Simulation summary

We ran r²SCAN on SrBaSiO4 [#11] and found that its C46 is -5.4 GPa.
We ran r2SCAN+U on Co11CuO16 [#10] and found that its C46 is 3.2 GPa.
We ran r²SCAN on MgBaSiS4 [#11] and found that its C11 is 65.8 GPa, its C12 is 15.3 GPa, its C13 is 33.0 GPa, its C22 is 71.4 GPa, its C23 is 10.7 GPa and its C33 is 82.5 GPa.
We ran r²SCAN on Cu2O5Se [#12] and found that its C44 is 20.3 GPa, its C55 is 42.2 GPa, its C66 is 21.1 GPa, its C15 is 20.7 GPa, its C25 is 23.7 GPa and its C35 is 47.6 GPa.
When Al10Ge2O19 [Cmc21] is calculated with r²SCAN, the C44 is 72.0 GPa, the C55 is 95.6 GPa and the C66 is 67.7 GPa.
We ran r2SCAN+rVV10 on Bi7La2O14 [#1] and found that its C44 is 8.9 GPa, its C55 is 13.2 GPa, its C66 is 31.9 GPa, its C14 is 1.0 GPa, its C15 is -3.1 GPa and its C16 is -1.8 GPa.
We ran r2SCAN+U on RbVBP2O9H [#14] and found that its C46 is 23.7 GPa.
When Ca2HgO2Br2 [C2/m] is calculated with r²SCAN, the C44 is 5.9 GPa, the C55 is 14.3 GPa, the C66 is 10.5 GPa, the C15 is 12.3 GPa, the C25 is -0.5 GPa and the C35 is 6.2 GPa.
We ran r2SCAN+U on FeTaO4 [Pnc2] and found that its C11 is 335 GPa, its C12 is 158 GPa, its C13 is 121 GPa, its C22 is 318 GPa, its C23 is 174 GPa and its C33 is 309 GPa.
We ran r2SCAN+rVV10 on alpha-Hg3K2Ge2S8 and found that its C44 is 13.5 GPa, its C55 is 13.2 GPa and its C66 is 12.6 GPa.
We ran r²SCAN on Ru3CoLa4Si4 [#115] and found that its C11 is 181 GPa, its C12 is 69.3 GPa, its C13 is 34.4 GPa, its C33 is 58.7 GPa, its C44 is 26.1 GPa and its C66 is 98.5 GPa.
When PdNi4Ta [#216] is calculated with r²SCAN, the C11 is 387 GPa, the C12 is 171 GPa and the C44 is 126 GPa.
When AmI2 [#14] is calculated with r2SCAN+rVV10, the C44 is 12.9 GPa, the C55 is 10.7 GPa, the C66 is 16.7 GPa, the C15 is 4.1 GPa, the C25 is -2.2 GPa and the C35 is 0.8 GPa.
When AlZn3Cu4Y2 [#115] is calculated with r²SCAN, the C11 is 107 GPa, the C12 is 91.6 GPa, the C13 is 90.8 GPa, the C33 is 128 GPa, the C44 is 36.8 GPa and the C66 is 41.8 GPa.
We ran r²SCAN on Rh2TbB2C [#139] and found that its C11 is 293 GPa, its C12 is 184 GPa, its C13 is 168 GPa, its C33 is 309 GPa, its C44 is 28.5 GPa and its C66 is 151 GPa.
When VTiCP [#186] is calculated with r²SCAN, the C11 is 373 GPa, the C12 is 108 GPa, the C13 is 143 GPa, the C33 is 411 GPa and the C44 is 207 GPa.